compound	space group	system	method	remark	result
YLuO3	P3m1	-1.5% biaxial strain in the (0001) plane	GGA-PBE	-	static k value 20.9
Co<sub>4</sub>B<sub>3</sub>	C2/c, No. 15	-	PET-OMat-S (machine-learned potential)	-	B<sub>0</sub> 260 GPa
Na<sub>2</sub>Zn<sub>2</sub>CSe	P4mm, No. 99	-	vdW-DF-cx	-	electron effective mass 0.12 mₑ
Ga2TeSe	-	sheet	HSE	-	calculated band gap 2.50 eV
W<sub>3</sub>MoO<sub>12</sub>	P4mm, No. 99	-	PET-MAD-S 1.6 (machine-learned potential)	-	lowest q = 0 optical phonon frequency ν<sub>opt</sub> (minus sign if imaginary) -169.8 cm^-1
Y2InN3	P-3m1	at 10 GPa	GGA-PBEsol	-	modulus of rigidity (Hill average) 115.8 GPa; VRH-averaged elastic modulus E 294.4 GPa; elastic tensor component C<sub>11</sub> 388.9 GPa; elastic tensor component C<sub>12</sub> 136.1 GPa; elastic tensor component C<sub>13</sub> 132.9 GPa
Ga<sub>3</sub>AlSb<sub>4</sub>	Cc, No. 9	-	revPBE	doubtful: it includes the strain energy of another functional's geometry	energy per atom referenced to the Cm-ordered phase with 42% unlike pairs 0.046 meV per atom
CoCdB<sub>2</sub>	Amm2, No. 38	at p = 2.5 GPa	GGA-PBEsol	-	atomic volume 10.5 Å³/atom